Q: What does HSE06 give for K2Hg2Cd4Te7 (P42nm)?
A: The net spin moment is 0.0 μB/atom.

Task: estimate the r²SCAN+U result for Bi2Ti2O7 (P21).
Answer: net spin moment 0.0 μB/atom